DFT results

PBE run on Ge2NBr, nanosheet finished: mean nearest-neighbour (NN) spacing = 2.159 Å, distance between the outermost atomic planes = 6.717 Å, cell parameter a = 3.508 Å, b-axis lattice constant = 5.196 Å, ⟨dNN⟩ (Br site, 2-fold coordination) = 2.644 Å
r2SCAN run on GST124, nanosheet, +1% in-plane uniaxial strain perpendicular to the shortest lattice vector, other dimensions fixed finished: mean nearest-neighbour (NN) spacing = 2.972 Å, distance between the outermost atomic planes = 11.09 Å, min. Te–1NN distance = 2.818 Å, largest Te–ligand distance in the first coordination shell = 3.333 Å
PBE run on Sn7Ge3Si2 (P3m1), -2.4% [1-100] uniaxial strain, lateral dimensions fixed finished: mean nearest-neighbour (NN) spacing = 2.612 Å, min. Ge–1NN distance = 2.486 Å, largest Ge–ligand distance in the first coordination shell = 2.685 Å
PBE run on Zr3Mn3Sn2 (P-6m2), constrained to the Ti3Mn3Sn2 lattice finished: mean nearest-neighbour (NN) spacing = 2.766 Å, ⟨dNN⟩ (Zr site, 12-fold coordination) = 2.837 Å
PBEsol run on Pb2P2S7 (C2), +1% [001] uniaxial strain, lateral dimensions fixed finished: mean nearest-neighbour (NN) spacing = 2.186 Å, min. P–1NN distance = 1.996 Å, largest P–ligand distance in the first coordination shell = 2.155 Å
r2SCAN run on Ni4In5Ga3 (P-43m), constrained to the Pt4In5Ga3 lattice finished: mean nearest-neighbour (NN) spacing = 2.683 Å, ⟨dNN⟩ (Ni site, 8-fold coordination) = 2.704 Å
PBEsol run on CuAu-ordered GaAlN2 (P-4m2), +1.5% shear, axes [110] and [001] finished: mean nearest-neighbour (NN) spacing = 1.905 Å, min. N–1NN distance = 1.892 Å, largest N–ligand distance in the first coordination shell = 1.952 Å
PBEsol run on HfWN2 (P-3m1), (10-10)-plane biaxial strain: +1%, cell clamped out of plane finished: mean nearest-neighbour (NN) spacing = 2.222 Å, min. W–1NN distance = 2.203 Å, largest W–ligand distance in the first coordination shell = 2.204 Å
PBEsol run on Cr3GaB4 (Pmmm), +3.6% biaxial strain in the (001) plane, other dimensions held finished: mean nearest-neighbour (NN) spacing = 1.981 Å
r2SCAN+rVV10 run on CdZnO2 (P4mm), constrained to the CdSnO2 lattice finished: mean nearest-neighbour (NN) spacing = 2.027 Å, ⟨dNN⟩ (Zn site, 4-fold coordination) = 1.966 Å
LDA run on GeSnF2I2, nanosheet finished: mean nearest-neighbour (NN) spacing = 2.633 Å, distance between the outermost atomic planes = 5.908 Å, cell parameter a = 3.887 Å, ⟨dNN⟩ (Ge site, 4-fold coordination) = 2.344 Å
PBEsol run on ZrAu (Pm-3m), constrained to the TiAu lattice finished: mean nearest-neighbour (NN) spacing = 2.796 Å, ⟨dNN⟩ (Zr site, 8-fold coordination) = 2.796 Å